Calculated properties

r2SCAN on HSE06 geometries run on HZO (Pc), Y incorporated on the Hf sublattice, polar o-phase, (001) planes stacked Hf/Zr/Hf/Zr, q = 0, spin state S = 1/2, local symmetry ~C1 (remark: a lower, rearranged state exists; the defect's images may have set the spin's place) finished: net unpaired spin on all hafnium atoms combined = -0.03 electrons, net unpaired spin on all oxygen atoms combined = 1.04 electrons, net unpaired spin on all yttrium atoms combined = 0.00 electrons, net unpaired spin on all zirconium atoms combined = -0.02 electrons
r2SCAN on HSE06 geometries run on monoclinic hafnium oxide (P21/c), Y-Y pair (Y_Hf–Y_Hf), -1 charge state, S = 1/2, symmetry close to C1 (remark: a lower, rearranged state exists) finished: net unpaired spin on all hafnium atoms combined = -0.03 electrons, net unpaired spin on all oxygen atoms combined = 1.04 electrons, net unpaired spin on all yttrium atoms combined = -0.01 electrons